Within SevenNet-l3i5 (machine-learned potential), PbSe$_{2}$ (Pa$\bar{3}$, No. 205) is found to have a volume of 32.0 Å³ per atom.
The (010) surface of Ag2Cu7Al3 (Imm2) (5.5 Å film) was studied in DFT (r2SCAN), where its density of states within about 0.2 eV of the Fermi level equals 0.354 states/eV per atom.